DFT results

lateral Bi diffusion within the coincidence-lattice interface of Rh(111) on Ti-terminated TiN(111), near-coincidence 16:13 cell, rotated through 13.9°, TiN layer under -0.4% and -0.4% in-plane strain
functional: DFT-PBEsol
remark: the same calculation in r2SCAN missed its lab check; an idealized interface
Em of the substitutional Bi–Rh vacancy pair along [-101]: 2.25 eV
Em of the substitutional Bi–Rh vacancy pair along [1-21]: 2.25 eV